Calculated properties

Formula  Space group  Case  Functional  Remark  Mean electron mass [electron masses]
ordered W0.25Mo0.75Te2  Imm2  -2.4% strain applied along the [010] axis  rev-vdW-DF2  doubtful  0.47
SnPF  P3m1  -  DFT (PBE)  -  0.57
MgSnV2O8  Amm2  -  DFT (PBE)  doubtful  1.36
WMoS3Se  -  freestanding sheet, uniaxially strained in-plane by -1.6%, normal to a shortest lattice vector  GLLB-SC  -  0.41
Au2ZnO4  I41/amd  -  DFT (PBEsol)  -  0.70
WMoS2Se2  Pm  biaxially strained by -1.5% in the (001) plane, cell otherwise fixed  PBE+D3(BJ)  doubtful  0.53
Cd2ZnTe3  Imm2  -  DFT (PBE)  -  0.06
Ta2O5  Cmmm  +1.6% uniaxial strain along [100], other dimensions held  DFT (PBEsol)  doubtful  0.39